Simulation summary

We ran GGA-PBEsol on Sc2CS (No. 194) and found that its mean density of states in a window of roughly ±0.4 eV centred on EF is 0.103 states/eV per atom.

We ran r²SCAN+SOC on a neutral Pd vacancy (12-fold site) in Pd6SnSb2 (P-62m) (27-atom cell) and found that its mean density of states in a window of roughly ±0.4 eV centred on EF is 0.380 states/eV per atom.

We ran HSE06 on substitutional phosphorus on the silicon site (P_Si) (site 1 of 9) in SnGe6Si9 (No. 6) (1 out of 18) (remark: doubtful: it includes the strain energy of another functional's geometry) and found that its substitutional energy is 0.5 eV.

When a (10-10) film of Hf2Ni4ZnGa (about 10 Å thick, with Pt for the outermost Ni) is calculated with r²SCAN (remark: doubtful), the mean density of states in a window of roughly ±0.2 eV centred on EF is 0.425 states/eV per atom.

When substitutional cadmium on the magnesium site (Cd_Mg) in MgSc2CSn (No. 10) (1 out of 6) is calculated with GGA-PBEsol, the substitutional energy is 1.1 eV.

When a (101)-oriented surface of Zr-Co-Ni compound ZrCo2Ni4 (No. 139) (7.3 Å thick film) is calculated with GGA-PBEsol, the mean density of states in a window of roughly ±0.2 eV centred on EF is 1.272 states/eV per atom, the spin polarization near EF is -57.87 % and the largest single-site spin moment (m_max) is 1.699 μ_B.

When W4Mo5 (I4/mmm) is calculated with GGA-PBEsol, the mean density of states in a window of roughly ±0.4 eV centred on EF is 0.575 states/eV per atom, the G_VRH is 140.0 GPa, the VRH Young's modulus is 363.5 GPa, the elastic stiffness c11 is 519.3 GPa, the elastic stiffness c12 is 184.4 GPa and the elastic stiffness c13 is 195.0 GPa.

We ran r²SCAN on a (10-10)-oriented surface of lithium rhodium sulfide (LiRhS2) (No. 164) (6.2 Å thick film) and found that its theoretical energy band gap is 0.4 eV.

When a neutral vacant scandium site (Vac_Sc) in scandium ruthenium phosphide (ScRu2P2) (No. 139) (cell size N_atoms = 25) is calculated with GGA-PBEsol, the mean density of states in a window of roughly ±0.4 eV centred on EF is 0.410 states/eV per atom.

When TiCo4Au (F-43m) is calculated with PBEsol+DMFT, the largest long-lived d-shell local moment in the paramagnetic state is 0.669 μ_B, the instantaneous d-shell moment (maximum over sites) is 1.630 μ_B and the quasiparticle mass renormalisation is 2.075.

When Sc2In2S (R-3m) is calculated with r²SCAN, the heat of formation is -1.0 eV atom⁻¹.

When substitutional palladium on the cadmium site (Pd_Cd) in cadmium oxide (CdO) (No. 225) (1 out of 16) is calculated with GGA-PBEsol (remark: doubtful: the average over energy may be far from the value at the Fermi level itself, and can even change the other way), the mean density of states in a window of roughly ±0.4 eV centred on EF is 0.180 states/eV per atom.

When the (101) surface of Pt5PdZn4 (P4/mmm) (11.1 Å film) is calculated with HISS, the E_vac − EF is 4.5 eV.

We ran GGA-PBEsol on a (100)-oriented surface of rubidium gadolinium telluride (RbGdTe4) (No. 125) (13.5 Å thick film) and found that its IP is 4.5 eV.

We ran LDA on the Mg-Rh-Zn compound MgRh4Zn3 (No. 166) and found that its mean density of states in a window of roughly ±0.2 eV centred on EF is 0.759 states/eV per atom.

When a Cs2SnCl3Br(100) slab (No. 107) (11.0 Å thick film) is calculated with HSE06, the theoretical Eg^dir is 3.132 eV.

We ran r²SCAN+D3(BJ)-ATM on the (010) surface of Ag2Se (Pnma) (7.2 Å film) and found that its EA is 4.8 eV.

We ran vdW-DF on substitutional lanthanum on the scandium site (La_Sc) in scandium carbide (Sc2C) (No. 164) (1 out of 18) (remark: doubtful: it includes the strain energy of another functional's geometry) and found that its substitutional energy is 1.0 eV.

As measured, CdS (P63mc) has an electron affinity of 4.5 eV (approximate value). When a (010)-oriented surface of cadmium sulfide (CdS) (No. 59) (19.1 Å thick film) is calculated with r²SCAN, the EA is 4.4 eV.

When substitutional selenium on the oxygen site (Se_O) in calcium gold oxide (CaAu2O4) (No. 88) (1 out of 16) is calculated with DD-RSH-CAM, the theoretical largest energy gap near the Fermi level is 3.367 eV and the theoretical E_LUMO − E_HOMO is 3.367 eV.

We ran TM on a Zr2NbCN2(001) slab (No. 139) (13.7 Å thick film) and found that its mean density of states in a window of roughly ±0.2 eV centred on EF is 0.310 states/eV per atom.

When substitutional potassium on the lanthanum site (K_La) in magnesium lanthanum rhodium germanide (MgLa2Rh3Ge4) (No. 115) (1 out of 8) is calculated with vdW-DF2, the mean density of states in a window of roughly ±0.4 eV centred on EF is 0.639 states/eV per atom.

We ran LDA on a (10-10)-oriented surface of lithium tin sulfide (LiSnS2) (No. 166) (6.5 Å thick film) and found that its mean density of states in a window of roughly ±0.2 eV centred on EF is 0.206 states/eV per atom.

We ran r²SCAN+D3(BJ) on a LiVSi2O6 clinopyroxene(001) slab (No. 15) (9.9 Å thick film) and found that its IP is 5.4 eV.

When the V-Cr-Os compound V6CrOs5 (No. 71) is calculated with r²SCAN, the mean density of states in a window of roughly ±0.4 eV centred on EF is 0.988 states/eV per atom, the G_VRH is 142.2 GPa, the VRH Young's modulus is 368.6 GPa, the polycrystalline Poisson's ratio ν (Hill average) is 0.296, the longitudinal wave speed cL in a polycrystal is 6.005 km/s and the isotropic aggregate VS is 3.232 km/s.

We ran r²SCAN on an InAl3PAs3(11-20) slab (No. 156) (10.1 Å thick film) and found that its theoretical energy band gap is 1.7 eV.

When the (100) surface of Hf4RuRh3 (I4/mmm) (4.5 Å film) is calculated with HISS, the mean density of states in a window of roughly ±0.2 eV centred on EF is 0.491 states/eV per atom.

When a neutral vacant calcium site (Vac_Ca) in calcium nickel silver antimonide (Ca2Ni3AgSb4) (No. 115) (vs. pure elements, 30 atoms/cell) is calculated with HSE06 (remark: doubtful: it includes the strain energy of another functional's geometry), the energy of formation is 3.3 eV.

When potassium rubidium cadmium phosphide (K2Rb2CdP2) (No. 160) is calculated with PBEsol+D3(BJ), the B0 is 21 GPa.

We ran LDA on the (100) surface of K3H2F (Immm) (9.7 Å film) and found that its IP is 3.3 eV.

We ran GGA-PBEsol on Pt substituting for Fe in FeCo2Ga (Fm-3m) (1 in 8) and found that its substitutional energy is 0.5 eV.

When a neutral vacant arsenic site (Vac_As) (site 1 of 2) in Ga6SbAs5 (No. 157) (vs. pure elements, 36 atoms/cell) is calculated with GGA-PBEsol (remark: doubtful), the energy of formation is 2.5 eV.